Simulation summary

According to Hartree-Fock, Ge4Se3Sn2Te3 in #12 (remark: doubtful) has a calculated smallest direct gap of 4.403 eV. At the r²SCAN+D3(BJ) level, SiH4 in I-43m (-2.4% biaxial strain in the (111) plane) shows a calculated smallest direct gap of 7.312 eV.